DFT results

compound  symmetry  system  functional  remark  result
oxidation of the Ga–P bond in the GaP cluster model Ga(OH)₂(H₂O)-PH₂ by H₂O₂ in aqueous solution  -  3 further explicit waters, etchant at 1 mol/L, multistep oxidation  B3LYP-D4/C-PCM  this method missed its lab check; the metal has fewer neighbors than in many solids, so may react far more easily than its film; the metal may hold too few waters; ωB97M-V's barriers on metals are below measured ones  increase in Gibbs energy at 25 °C across the pair of points setting the barrier in ωB97M-V 85.0 kJ mol⁻¹
α-Al2O3  R-3c  interstitial Ni, charge +1, spin 1/2, about Ci symmetry, nucleus: Ni with 6 O at 2.01 to 2.13 Å and 2 Al at 2.18 Å, part of the defect and with the most spin  HSE06  -  spin-up minus spin-down electron count in the atom's Voronoi cell 0.908 electrons; local s-channel spin population (PAW-sphere projection) 0.005 electrons; integrated d spin density inside the atomic PAW sphere 0.905 electrons
single iron atom supported on bare m-HfO₂(-111)  -  -  HSE06+D3(BJ)//r2SCAN+rVV10  the same calculation in r2SCAN+rVV10 missed its lab check on metal adatoms; the adatom is metastable, as it's lower once it enters or rearranges the surface; functionals disagree on its spin  adatom binding energy relative to the free atom (negative = bound) -1.818 eV
(Y,P)-codoped HfO₂ in the non-polar Pbcn phase, with Y on 3.12% and P on 3.12% of cation sites  -  stress-free, one quasi-random Hf30YPO64 cell  r2SCAN  not checked against measurements  calculated VBM–CBM gap (counting any defect levels) 5.02 eV